Simulation summary

1. NaMn3AlO8 (space group R-3m): a learned potential, at 300 K with vibrations, on a structure that the potential relaxed and DFT didn't volume at 300 K with vibrations by a learned potential 10.51 Å³ per atom
2. MgReN3 (space group Cc): a learned potential, at 300 K with vibrations, on a structure that the potential relaxed and DFT didn't volume at 300 K with vibrations by a learned potential 17.18 Å³ per atom
3. Tl4In2Se5 (space group P21/c): a learned potential, at 300 K with vibrations, on a structure that the potential relaxed and DFT didn't volume at 300 K with vibrations by a learned potential 28.67 Å³ per atom